Si(111) surface with its remaining dangling bonds terminated by H, reaction Si3H8(g) → SiH(SiH3)2* + H* (dissociative adsorption) at two neighbouring top atoms (bare Si and bare Si), cell cross-section 1.15 nm² parallel to the surface / rev-vdW-DF2//r²SCAN+rVV10 (remark: r2SCAN+rVV10 missed its lab check on barriers; a lower path may exist) / activation barrier (from the adsorbed state): 0.12 eV / transition-state energy (relative to the separated reactants): -0.54 eV / reverse barrier: 2.19 eV / overall barrier (largest rise from any state to a later one): 0.12 eV
hydroxylated (0001) surface of α-Al₂O₃ with a bridging OH density of 15.3 nm⁻², reaction CoCp(CO)2 → Co(C5H5)(CO)* + CO (neutral ligand's displacement), cell cross-section 1.37 nm² parallel to the surface / rev-vdW-DF2//r²SCAN+rVV10 (remark: not checked against measurements; a spin crossing wasn't calculated; a structure isn't fully relaxed; its electronic state is in doubt) / activation barrier (from the adsorbed state): 1.90 eV / transition-state energy (relative to the separated reactants): 1.20 eV / reverse barrier (from the adsorbed products): 0.23 eV
(111) surface of rhodium carrying 4.0 Br per nm² on the terrace, etch step *RhBr2 + *Br → RhBr3(g) (the Rh is an adatom, and takes Br from the terrace), simulation cell with a 0.99 nm² cross-section parallel to the surface / r²SCAN+rVV10 (remark: not checked against measurements; a higher saddle may lie on the way; r2SCAN+rVV10's magnetism here may be an artefact; the saddle may be that of another motion) / activation barrier: 0.25 eV / reverse barrier (from the adsorbed products): 0.26 eV
hydroxylated monoclinic HfO2(-111), with 2.3 terminal OH and 2.3 bridging OH per nm², reaction O-H* + BH3 → O-BH2* + H2 (first ligand exchange), 1.31 nm² cell / HSE06-D3(BJ)//r²SCAN+rVV10 (remark: r2SCAN+rVV10 missed its lab check on barriers; other bonds change too) / activation barrier (from the adsorbed state): 0.89 eV / transition-state energy (relative to the separated reactants): -1.22 eV / reverse barrier (from the adsorbed products): 1.21 eV
hydroxylated (101) surface of α-cristobalite SiO₂, 4.9 OH nm⁻², all single silanols, reaction O-Mn(C5H5)* + H2O + H2O → O-Mn(OH)* + CpH + H2O (co-reactant's ligand exchange; following O-H* + MnCp2 → O-Mn(C5H5)* + CpH; the grafted Mn is bonded to one O and one OH of the surface), cell cross-section 1.63 nm² parallel to the surface / r²SCAN+rVV10 (remark: this method missed its lab check on barriers; a higher saddle may lie on the way; a second program differs on some of this step's energies; the reference surface isn't in its lowest form; the reference surface relaxed to a lower form) / activation barrier (from the adsorbed state): 1.28 eV / transition-state energy (relative to the separated reactants): -0.50 eV / reverse barrier (from the adsorbed products): 0.59 eV / overall barrier (largest rise from any state to a later one, desorption included): 1.92 eV
Hf₂Si₂O₅N₂ with an amorphous structure, reaction Hf-O + NH3 → Hf-NH2 + H-O of one molecule with one Hf-O bond, for one 1.96 Å Hf–O bond selected for low product energy, attacked Hf coordinated by 6 O, leaving O by 2 Hf, Hf–O–Hf angle 147° / rev-vdW-DF2 on r²SCAN+rVV10 geometries (remark: barely checked against measurements; a learned potential made the glass; other bonds change too; probably about 0.2 eV too low, to judge by coupled cluster on molecules; the search is unsure in glasses with a metal; includes the molecule's move from another atom, where it may react more easily; the attacked bond doesn't fully break) / activation barrier (from the molecule's lowest state beside the bond): 1.40 eV
GaAs(110) surface, no adsorbates or surface termination groups, reaction N2H4 → NHNH2* + H* (dissociative adsorption), cell cross-section 1.35 nm² parallel to the surface / HSE06-D3(BJ)//r²SCAN+rVV10 (remark: r2SCAN+rVV10 missed its lab check on barriers) / activation barrier (from the adsorbed state): 1.94 eV / transition-state energy (relative to the separated reactants): 0.50 eV / reverse barrier: 1.01 eV
fluorinated wurtzite ZnO(10-10), with 11.9 F per nm², ligand transfer F* + Sn(CH3)4 → CH3* + SnF(CH3)3, which hands CH3 to a top Zn atom (originally bonded to 4 F and 1 O), 1.34 nm² cell / HSE06-D3(BJ)//r²SCAN+rVV10 (remark: r2SCAN+rVV10 missed its lab check on barriers; the surface is metastable, as it has a lower form) / activation barrier (from the adsorbed state): 0.94 eV / transition-state energy (relative to the separated reactants): 0.39 eV / reverse barrier (from the adsorbed products): 0.81 eV
(0001) face of β-Si₃N₄ bearing 6.0 NH₂ and 6.0 NH per 100 Å², reaction N-Ta(NH2)2(NMe2)2* + NH3 → N-Ta(NH2)3(NMe2)* + HNMe2 (co-reactant's ligand exchange; following N-H* + Ta(NMe2)5 → N-Ta(NMe2)4* + HNMe2 and then N-Ta(NMe2)4* + NH3 → N-Ta(NH2)(NMe2)3* + HNMe2 and then N-Ta(NH2)(NMe2)3* + NH3 → N-Ta(NH2)2(NMe2)2* + HNMe2; the grafted Ta is bonded to one NH of the surface), calculated in a cell of 1.50 square nanometers / r²SCAN+rVV10 (remark: this method missed its lab check on barriers) / activation barrier (from the adsorbed state): 0.84 eV / transition-state energy (relative to the separated reactants): 0.39 eV / reverse barrier (from the adsorbed products): 0.28 eV
unpassivated, adsorbate-free Ge(001) surface, 2×1, reaction H2O(g) → OH* + H* (dissociative adsorption; OH goes to the Sn atom and H to the Ge atom) at neighbouring atoms of two dimers in one row (bare Ge and bare Sn), cell cross-section 2.56 nm² parallel to the surface / rev-vdW-DF2//r²SCAN+rVV10 (remark: r2SCAN+rVV10 missed its lab check on barriers) / activation barrier (from the adsorbed state): 0.90 eV / transition-state energy (relative to the separated reactants): 0.38 eV / reverse barrier: 0.79 eV
Ge(111), with one H on each top Ge atom, etch step (*Ge)2Ge(OH)2 + H2O(g) → (*Ge)Ge(OH)3 + *GeH (H2O breaking the Ge-Ge back bond; once the site has reacted with 1 H2O), 1.25 nm² cell / rev-vdW-DF2//r²SCAN+rVV10 (remark: r2SCAN+rVV10 missed its lab check on barriers) / activation barrier (from the adsorbed state): 1.54 eV / transition-state energy (relative to the separated reactants): 1.07 eV / reverse barrier: 0.77 eV
bare zinc-blende ZnS(110), etch step HCl(g) → Cl (on 1 Zn) + H (on 1 S), with the surface's Zn-S parted (HCl splitting its H-Cl bond, starting over Zn and S), computational cell spanning 1.22 nm² in the surface plane / rev-vdW-DF2//r²SCAN+rVV10 (remark: not checked against measurements; a lower path may exist) / activation barrier (from the adsorbed state): 0.63 eV / transition-state energy (relative to the separated reactants): 0.10 eV / reverse barrier: 0.27 eV
bare (001) surface of monoclinic WO₃, ligand transfer O* + CCl4 → O-CCl3* + Cl*, which hands Cl to a top W atom (originally bonded to 5 O), simulation cell with a 1.08 nm² cross-section parallel to the surface / RPBE//r²SCAN+rVV10 (remark: not checked against measurements; the saddle may be that of another motion) / activation barrier (from the adsorbed state): 1.29 eV / transition-state energy (relative to the separated reactants): 1.82 eV / reverse barrier: 0.93 eV / overall barrier (largest rise from any state to a later one): 1.82 eV
hydroxylated bixbyite In₂O₃(111) surface with a bridging OH density of 3.4 nm⁻², reaction O-SnMe3* + H2O → O-SnMe2(OH)* + CH4 (co-reactant's ligand exchange; following O-H* + SnMe4 → O-SnMe3* + CH4; the grafted Sn is bonded to one O of the surface), cell cross-section 1.78 nm² parallel to the surface / RPBE//r²SCAN+rVV10 (remark: r2SCAN+rVV10 missed its lab check on barriers; a higher saddle may lie on the way; the barrier may be largely the molecule's release from another site) / activation barrier (from the adsorbed state): 1.99 eV / transition-state energy (relative to the separated reactants): 1.56 eV / reverse barrier (from the adsorbed products): 2.13 eV
a-SiO₂ with OH:Si = 1:6 (Si₃₆O₇₅H₆ cell), reaction Si-OH + H2S → Si-SH + H2O of one molecule with one Si-OH bond, for the bond with the lowest-lying transition state identified / PBE0-D3(BJ) on r²SCAN+rVV10 geometries (remark: barely checked against measurements; the glass is a bond-switching model; probably about 0.2 eV too low, to judge by coupled cluster on molecules) / activation barrier (from the molecule's lowest state beside the bond): 1.67 eV
amorphous CaMgSi2O6, reaction Si-O + NH3 → Si-NH2 + H-O of one molecule with one Si-O bond, at one 1.6 Å bond picked as typical, with the attacked Si bonded to 4 O, and the leaving O to 1 Si, 1 Mg and 1 Ca at angles of 118° and 144° to the bond / r²SCAN on r²SCAN+rVV10 geometries (remark: barely checked against measurements; a learned potential made the glass; other bonds change too; probably about 0.2 eV too low, to judge by coupled cluster on molecules; the search is unsure in glasses with a metal; includes the molecule's move from another atom, where it may react more easily; leaves out any barrier to the bond's final parting) / activation barrier (from the molecule's lowest state beside the bond): 1.48 eV
amorphous TiO2, reaction Ti-O + CH3OH → Ti-OCH3 + H-O of one molecule with one Ti-O bond, at one 1.97 Å bond picked as typical, with the attacked Ti bonded to 6 O, and the leaving O to 3 Ti at angles of 102° and 145° to the bond / rev-vdW-DF2 on r²SCAN+rVV10 geometries (remark: barely checked against measurements; a learned potential made the glass; other bonds change too; probably about 0.2 eV too low, to judge by coupled cluster on molecules; the search is unsure in glasses with a metal; includes the molecule's move from another atom, where it may react more easily; the attacked bond doesn't fully break) / activation barrier (from the molecule's lowest state beside the bond): 1.78 eV
monoclinic ZrO₂(1̄11), hydroxylated, with 2.3 terminal and 2.3 μ-OH and 2.3 H₂O per nm², etch step *Zr + *OH + HF(g) + H2O(g) → *Zr-F + H2O(g) + H2O(g) (HF turning OH into H2O, with H2O as the proton's relay), computational cell spanning 1.33 nm² in the surface plane / r²SCAN+rVV10 (remark: not checked against measurements; no saddle was found; the barrier from the intact adsorbed state is unknown) / activation barrier (from the start of the path): 0.00 eV
GaN(0001), with three Cl for every four top Ga atoms, ligand transfer Cl* + Zn(C2H5)2 → C2H5* + ZnCl(C2H5), which hands C2H5 to a top Ga atom (originally bonded to 3 N and 2 Cl), 1.05 nm² cell / rev-vdW-DF2//r²SCAN+rVV10 (remark: r2SCAN+rVV10 missed its lab check on barriers; the polar slab has an unscreened field) / activation barrier (from the start of the path): 0.96 eV / transition-state energy (relative to the separated reactants): 0.56 eV / reverse barrier (from the adsorbed products): 0.97 eV / overall barrier (largest rise from any state to a later one, desorption included): 0.96 eV
(2×1)-reconstructed Si₀.₅Ge₀.₅(100) surface with each dimer atom terminated by one hydrogen atom, etch step (*Ge)(*Si)SiH2 → the surface without it + SiH2(g) (SiH2 leaving; once the site has reacted with 1 H2), at the Si that starts bonded to H at 1.49, H at 1.49, Si at 2.35 and Ge at 2.39 Å, whose 2.39 Å bond breaks, whose 2.35 Å bond breaks, 1.22 nm² cell / RPBE//r²SCAN+rVV10 (remark: r2SCAN+rVV10 missed its lab check on barriers; no saddle was found; one random arrangement of the alloy) / activation barrier: 3.68 eV
otherwise clean AlSb(110), reaction PH3(g) + CH3* → PH2* + CH4(g) (exchange with a surface group; the molecule's H atom bonds to the surface group's C atom, and the rest of the molecule stays on the surface) at a surface Al atom, a neighbouring Sb bears H, 1.61 nm² cell / r²SCAN+rVV10 (remark: not checked against measurements; the barrier may be largely the molecule's release from another site) / activation barrier (from the adsorbed state): 1.25 eV / transition-state energy (relative to the separated reactants): 0.18 eV / reverse barrier (from the adsorbed products): 0.77 eV
(100) LiF, ligand transfer F* + AlCl3 → Cl* + AlFCl2, which hands Cl to a top Li atom (originally bonded to 5 F), simulation cell with a 1.18 nm² cross-section parallel to the surface / r²SCAN+rVV10 (remark: this method missed its lab check on barriers; a higher saddle may lie on the way; a lower path may exist) / activation barrier (from the adsorbed state): 0.94 eV / transition-state energy (relative to the separated reactants): -0.94 eV / reverse barrier (from the adsorbed products): 0.83 eV / overall barrier (largest rise from any state to a later one, desorption included): 1.94 eV
RuAl(110) with 1.0 Cl per nm² on its terrace, etch step *RuCl2 + *Cl → RuCl3(g) (the Ru is an adatom, and takes Cl from the terrace), 1.00 nm² cell / r²SCAN+rVV10 (remark: not checked against measurements; its electronic state is in doubt; r2SCAN+rVV10's magnetism here may be an artefact) / activation barrier: 0.79 eV / reverse barrier (from an intermediate): 0.15 eV
hydrogenated amorphous silicon (a-Si:H) containing 10% hydrogen (H₁₂Si₁₀₈ supercell), reaction Si-H + H2S → Si-SH + H2 of one molecule with one Si-H bond, for the bond with the lowest-lying transition state identified / rev-vdW-DF2 on r²SCAN+rVV10 geometries (remark: barely checked against measurements; a learned potential made the glass; probably about 0.2 eV too low, to judge by coupled cluster on molecules; a higher saddle may lie on the way; the gap nearly closes, so one determinant may be unreliable; includes the molecule's move from another atom, where it may react more easily) / activation barrier (from the molecule's lowest state beside the bond): 0.73 eV
amorphous SiOCN with 11% H (modelled as Si40O40N18C10H14), reaction Si-C + HCl → Si-Cl + H-C of one molecule with one Si-C bond, at the bond with the lowest transition state found / PBE0-D3(BJ) on r²SCAN+rVV10 geometries (remark: barely checked against measurements; the glass is a bond-switching model; probably about 0.2 eV too low, to judge by coupled cluster on molecules; a higher saddle may lie on the way) / activation barrier (from the molecule's lowest state beside the bond): 0.51 eV
hydroxylated β-Ga2O3(010), with 5.8 terminal OH and 5.8 bridging OH per nm², reaction O-In(NMe2)2* + H2O → O-In(NMe2)(OH)* + HNMe2 (co-reactant's ligand exchange; following O-H* + In(NMe2)3 → O-In(NMe2)2* + HNMe2; the grafted In is bonded to one O and two OH of the surface), 1.37 nm² cell / ωB97M-V//r²SCAN+rVV10 (remark: r2SCAN+rVV10 missed its lab check on barriers; a barrierless path may exist; a higher saddle may lie on the way; the saddle covers only a later part of the step) / activation barrier (from the start of the path): 0.03 eV / transition-state energy (relative to the separated reactants): -1.17 eV
C(100)-(2×1):H diamond with one H per dimer C, etch step (*C)2(*CH)CH + CH3(g) → (*C)2(*CH)C• + CH4(g) (CH3• taking H), computational cell spanning 1.01 nm² in the surface plane / HSE06-D3(BJ)//r²SCAN+rVV10 with a CCSD(T) cluster correction (remark: this method missed its lab check on barriers; semilocal DFT tends to lower or remove radicals' barriers) / activation barrier (from the adsorbed state): 0.65 eV / transition-state energy (relative to the separated reactants): 0.53 eV / reverse barrier (from the adsorbed products): 0.67 eV
HfSiO₄ with an amorphous structure, reaction Si-O + CH3OH → Si-OCH3 + H-O of one molecule with one Si-O bond, for the bond with the lowest-lying transition state identified / rev-vdW-DF2 on r²SCAN+rVV10 geometries (remark: barely checked against measurements; a learned potential made the glass; probably about 0.2 eV too low, to judge by coupled cluster on molecules; the search is unsure in glasses with a metal; the molecule may have easier ways to react; the attacked bond doesn't fully break; includes the molecule's move from another atom, where it may react more easily) / activation barrier (from the molecule's lowest state beside the bond): 1.33 eV
GaF₃(011̄2), fivefold site, ligand transfer F* + Al(C2H5)3 → C2H5* + AlF(C2H5)2, which hands C2H5 to a top Ga atom (originally bonded to 5 F), simulation cell with a 2.01 nm² cross-section parallel to the surface / rev-vdW-DF2//r²SCAN+rVV10 (remark: r2SCAN+rVV10 missed its lab check on barriers; a lower path may exist) / activation barrier (from the adsorbed state): 0.51 eV / transition-state energy (relative to the separated reactants): -2.01 eV / reverse barrier (from the adsorbed products): 0.55 eV
HfAl₂O₅ with an amorphous structure, reaction Hf-O + NH3 → Hf-NH2 + H-O of one molecule with one Hf-O bond, at one 1.95 Å bond in a linkage with Hf–O–Al angle 161°, chosen for a low saddle-point energy, nearest neighbours 6 O for the attacked Hf and 1 Al plus 1 Hf for the leaving O / PBE0-D3(BJ) on r²SCAN+rVV10 geometries (remark: barely checked against measurements; a learned potential made the glass; other bonds change too; probably about 0.2 eV too low, to judge by coupled cluster on molecules; the search is unsure in glasses with a metal; next to no barrier is left with zero-point energy; the attacked bond doesn't fully break) / activation barrier (from the molecule's lowest state beside the bond): 0.05 eV
pristine (110) facet of GaP, reaction H2O(g) → OH* + H* (dissociative adsorption; OH goes to the Ga atom and H to the P atom) at two bonded surface atoms (bare Ga and bare P), calculated in a cell of 1.25 square nanometers / RPBE//r²SCAN+rVV10 (remark: r2SCAN+rVV10 missed its lab check on barriers) / activation barrier (from the adsorbed state): 1.47 eV / transition-state energy (relative to the separated reactants): 0.94 eV / reverse barrier: 1.23 eV
La₂Si₂O₇ with an amorphous structure, reaction Si-O + NH3 → Si-NH2 + H-O of one molecule with one Si-O bond, at one 1.62 Å bond between the attacked Si (bonded to 4 O) and the leaving O (bonded to 1 Si and 2 La, at 85° and 125° to the bond), selected for its low transition state / PBE0-D3(BJ) on r²SCAN+rVV10 geometries (remark: barely checked against measurements; a learned potential made the glass; other bonds change too; probably about 0.2 eV too low, to judge by coupled cluster on molecules; the search is unsure in glasses with a metal; the highest of 3 saddles; includes the molecule's move from another atom, where it may react more easily; a higher saddle may lie on the way) / activation barrier (from the molecule's lowest state beside the bond): 1.60 eV